Br4Np (space group C2/m, no. 12) by r²SCAN+rVV10 -> nearest neighbours (Np–Br) 2.64 Å